Simulation summary

| formula | symmetry | method | remark | result |
|---|---|---|---|---|
| C6I2F4 | P21/c | hybrid DFT (HSE06) | - | calculated lowest direct bandgap 4.03 eV; calculated band gap with SOC 3.99 eV; calculated SOC-corrected minimum direct gap 3.99 eV |
| monoclinic calcium copper iridium oxide Ca<sub>2</sub>CuIrO<sub>6</sub> | P2<sub>1</sub>/c, no. 14 | DFT (r2SCAN) | elastically unstable | ρ 6.31 g/cc |
| hexagonal strontium gallium silicide Sr<sub>5</sub>Ga<sub>5</sub>Si | P-6m2, no. 187 | DFT (r2SCAN) | - | Im ε<sub>inter</sub> at ħω = 0.5 eV 17; Im ε<sub>inter</sub> at ħω = 0.75 eV 16; Im ε<sub>inter</sub> at ħω = 1 eV 18; Im ε<sub>inter</sub> at ħω = 1.25 eV 27; Im ε<sub>inter</sub> at ħω = 1.5 eV 31; Im ε<sub>inter</sub> at ħω = 2 eV 21 |
| HoNi2P2 | I4/mmm | DFT (r2SCAN) | - | partial DOS of Ho 5d states at E<sub>F</sub> per eV and Ho atom 0.28; partial DOS of Ni 3d states at E<sub>F</sub> per eV and Ni atom 0.36; partial DOS of P 3p states at E<sub>F</sub> per eV and P atom 0.18 |